Calculated properties

compound & space group & case & theory & result \\
\hline
Mn2Fe5Co & C2/m & - & MEAM (force field) & transverse wave speed cT in a polycrystalline solid 3.083 km/s; ΘD (elastic) 451.7 K \\
trigonal Al10MoW & P312 & silicon substituting for aluminum (SiAl) (site 4 of 5), 1/40 substitution & PBEsol & density of states within about 0.4 eV of the Fermi energy 0.203 states/eV per atom \\